Calculated properties

Formula  Space group  Method  Result
Sr$_{6}$Br$_{7}$Cl$_{5}$  Amm2  r2SCAN+rVV10 shifted to the HSE06 gap  long-wavelength index of refraction 1.66; electronic dielectric constant 2.76; index of refraction n for 589 nm light 1.69; double refraction at long wavelengths 0.038; double refraction for 589 nm light 0.041; Abbe value 40
KLiRuF6  P312  r2SCAN shifted to the HSE06 gap  long-wavelength index of refraction 1.51; electronic dielectric constant 2.27; index of refraction n for 589 nm light 1.53; double refraction at long wavelengths 0.017; double refraction for 589 nm light 0.022; direct-transition absorption onset at α = 1 × 10⁴ cm⁻¹ 2.54 eV